Calculated properties

Within B3LYP-D4/C-PCM with no outer waters, the monocation [Pb(NH2OH)(OH)(H2O)4]⁺ in water solution (distorted pentagonal pyramidal, singlet, ligand bound by 1 amine N, protonated at O on N; ligand, in any protonation state: hydroxylamine) is found to have a O-H bond length of the most positive H of 0.970 Å, a zero-point energy of 389.8 kJ/mol and a coordination number of Pb of 6.